With DFT-PBEsol, we obtain for substitutional chlorine on the carbon site in Ti2AlC MAX phase (1 in 8) a substitution energy E_sub of 1.3 eV.
Calculations on substitutional bismuth on the silicon site (site 1 of 3) in PtNi2Si3 in R3m, no. 160 (1 in 12) with r2SCAN+SOC yield a substitution energy E_sub of 1.8 eV.
Calculations on V substituting for Nb in HfNb2Mo in P4/mmm (1 in 16) with DFT-r2SCAN yield a substitution energy E_sub of 0.3 eV.
With DFT-r2SCAN, we obtain for substitutional nickel on the rhodium site in RhAsS in Pca21, no. 29 (1 in 8) a substitution energy E_sub of 1.5 eV.
Calculations on substitutional hafnium on the tantalum site in TaWMo4Al2 in R-3m, no. 166 (1 in 4) with MACE-MPA-0 (machine-learned potential) yield a substitution energy E_sub of 0.4 eV.
With DFT (LDA), we obtain for Cd substituting for Ag in Zr2AgIn in P4/mmm (1 in 8) (remark: doubtful: it includes the strain energy of another functional's geometry) a substitution energy E_sub of -0.1 eV.
With r2SCAN+SOC, we obtain for substitutional scandium on the zirconium site in Zr2Pd9Zn in P4/mmm, no. 123 (1 in 4) (remark: doubtful: it includes the strain energy of another functional's geometry) a substitution energy E_sub of 0.0 eV.
Calculations on F substituting for N (next to 6 Zr) in HfZr3N4 in P4/mmm (1 in 16) with DFT-HSE06 yield a substitution energy E_sub of 0.8 eV.
With DFT-PBEsol, we obtain for Sc substituting for Hf in Hf3Zr3RhSb2 in P31m (1 in 9) a substitution energy E_sub of -0.1 eV.
Calculations on Ca substituting for Y in La2YAlO6 in R-3 (1 in 4) with DFT-PBEsol yield a substitution energy E_sub of 3.6 eV.
With DFT-HSE06, we obtain for substitutional copper on the magnesium site in chalcopyrite magnesium germanium arsenide (1 in 8) (remark: doubtful: it includes the strain energy of another functional's geometry) a substitution energy E_sub of 2.0 eV.
With SG4, we obtain for In substituting for Zn in Cd2ZnWO6 in P21/c (1 in 4) (remark: doubtful: it includes the strain energy of another functional's geometry) a substitution energy E_sub of 0.5 eV.
With DFT-PBEsol, we obtain for substitutional nitrogen on the oxygen site (site 2 of 8) in HfTi2VO8 in Cm, no. 8 (1 in 32) a substitution energy E_sub of 3.8 eV.
Calculations on substitutional chromium on the vanadium site in Ta2V3Mo in R-3m, no. 166 (1 in 12) with rMS-RPBEl (remark: doubtful: it includes the strain energy of another functional's geometry) yield a substitution energy E_sub of 0.2 eV.
With DFT-r2SCAN, we obtain for substitutional yttrium on the lanthanum site (14-fold site) in La3Ir2 in R-3, no. 148 (1 in 18) a substitution energy E_sub of -0.3 eV.
With DFT-HSE06, we obtain for substitutional zinc on the aluminum site (site 1 of 2) in In2GaAl3Sb6 in Pmm2, no. 25 (1 in 6) (remark: doubtful: it includes the strain energy of another functional's geometry) a substitution energy E_sub of 0.8 eV.
With OFR2, we obtain for substitutional sodium on the nickel site in dinickel boride in I4/mcm, no. 140 (1 in 16) (remark: doubtful: it includes the strain energy of another functional's geometry) a substitution energy E_sub of 2.8 eV.
With DFT-PBEsol, we obtain for substitutional silicon on the gallium site in Mn3GaC in R-3m, no. 166 (1 in 7) a substitution energy E_sub of -0.4 eV.
Calculations on substitutional copper on the platinum site in orthorhombic platinum silicide (1 in 16) with DFT-HSE06 yield a substitution energy E_sub of 1.9 eV.
With DFT-HSE06, we obtain for substitutional lead on the bismuth site in Ti6NbBi in Amm2, no. 38 (1 in 4) (remark: doubtful: it includes the strain energy of another functional's geometry) a substitution energy E_sub of 0.3 eV.
With MACE-MPA-0 (machine-learned potential), we obtain for Fe substituting for Pd (site 2 of 3) in RhPd3Te6 in R3 (1 in 12) a substitution energy E_sub of 1.0 eV.
With DFT-r2SCAN, we obtain for substitutional phosphorus on the selenium site in La2AsSe in P4/mmm, no. 123 (1 in 8) a substitution energy E_sub of 0.7 eV.
Calculations on substitutional tellurium on the bismuth site in trirutile MgBi2O6 (1 in 8) with DFT-PBEsol yield a substitution energy E_sub of -1.2 eV.
With DFT-r2SCAN, we obtain for substitutional iodine on the tellurium site (6-fold site) in Nb3Te4 in P63/m, no. 176 (1 in 16) a substitution energy E_sub of 0.6 eV.
Calculations on substitutional copper on the palladium site in Ti3Pd in Pm-3n, no. 223 (1 in 8) with DFT-PBEsol yield a substitution energy E_sub of 1.2 eV.
With PET-OMat-S (machine-learned potential), we obtain for B substituting for C (next to 3 Ta and 3 V) in TiTa2VC3 in R3m (1 in 12) a substitution energy E_sub of 0.4 eV.
With BLYP, we obtain for substitutional silver on the rhodium site (5-fold site) in La2MnRh3Sb4 in C222, no. 21 (1 in 9) (remark: doubtful: it includes the strain energy of another functional's geometry) a substitution energy E_sub of 1.1 eV.
With DFT-HSE06, we obtain for substitutional tin on the germanium site in chalcopyrite zinc germanium arsenide in I-42d, no. 122 (1 in 8) (remark: doubtful: it includes the strain energy of another functional's geometry) a substitution energy E_sub of 0.0 eV.
With r2SCAN+rVV10, we obtain for substitutional scandium on the tantalum site in TaV2 Laves phase in Fd-3m, no. 227 (1 in 8) a substitution energy E_sub of 1.7 eV.
With SG4, we obtain for substitutional tin on the titanium site in Ruddlesden–Popper Sr3Ti2O7 (1 in 8) (remark: doubtful: it includes the strain energy of another functional's geometry) a substitution energy E_sub of 4.7 eV.
Calculations on Ga substituting for Zn in Y6RhZn in C2/m (1 in 4) with DFT-r2SCAN yield a substitution energy E_sub of -0.5 eV.
With DFT-r2SCAN, we obtain for substitutional palladium on the manganese site in L12 MnNi3 in Pm-3m, no. 221 (1 in 8) (remark: doubtful) a substitution energy E_sub of 1.4 eV.